Simulation summary

SCAN run on Hf2WMo3N6 (P3m1) finished: DOS within ~0.4 eV of E_F = 0.343 states/eV per atom
PW91 run on Hf2TiNbN4 (#47), (100) plane strained biaxially by +2% finished: DOS within ~0.2 eV of E_F = 0.407 states/eV per atom
PET-OMat-S (machine-learned potential) run on TiTaGe2Si2 (F222), +4.5% shear strain between [010] and [001] finished: E_strain = 8.388 meV per atom, σ_shear = 3.849 GPa
DFT-PBE run on Pb2ZrTiO6 (PZT 50/50) (#25) finished: first-shell Pb bond distance (max.) = 2.558 Å
DFT-r2SCAN run on HfTiZr2O8 (#21) (remark: doubtful: it includes the strain energy of another functional's geometry) finished: ΔH_f = -3.6 eV per atom
DFT-PBE run on MnFePd3Ni3 (#38), ε_[010] = +1.5%, uniaxial finished: a-axis lattice constant = 3.721 Å, lattice constant b = 7.676 Å, unit-cell edge length c = 7.395 Å, mass density = 9.530 g/cm3, average nearest-neighbour interatomic distance = 2.590 Å, shortest Mn–neighbor distance in the first coordination shell = 2.597 Å
PW91 run on CoCu3In4 (#156) finished: theoretical band-gap energy = 0.0 eV
DFT (LDA) run on InGaPAs (#6), (100) plane strained biaxially by -3% finished: average volume per atom = 22 Å^3/atom
DFT-PBE run on Cs2Zn3N2Se (#191), pressurized to 3 GPa finished: a-axis lattice constant = 6.233 Å, unit-cell edge length c = 6.510 Å, mass density = 4.314 g/cm3, average nearest-neighbour interatomic distance = 2.388 Å, shortest N–neighbor distance in the first coordination shell = 1.799 Å, first-shell N bond distance (max.) = 1.799 Å
DFT-PBE run on Fe3CoB4 (#6), under uniaxial strain of +2% in the [001] direction, other dimensions fixed finished: total magnetic moment per atom = 0.4 Bohr magnetons per atom
DFT-PBEsol run on TiNbAs2Cl2 (#10) finished: mean distance d_avg of the 6 nearest atoms from the Ti site = 2.486 Å
DFT-r2SCAN run on LaAl2Ge2 (P-3m1) (remark: without LO-TO splitting) finished: highest optical phonon frequency at Γ = 293 cm^-1